{"formula": "monoclinic IGZO", "sg": "P2/m", "case": "native Ga interstitial (Ga_i), Ga and Zn ordered in rows, charge +2, spin 1/2, about Cs symmetry, nucleus: Zn with 5 O at 1.93 to 2.14 Å, 4.81 Å from the atom with the most spin, mean of 2 alike", "xc": "HSE06", "remark": "this charge is never the stable one; the isotropic part lacks core polarization", "isotropic ⁶⁷Zn hyperfine coupling a [MHz]": 7.67, "axial ⁶⁷Zn hyperfine coupling b (A∥ = a + 2b) [MHz]": 0.27}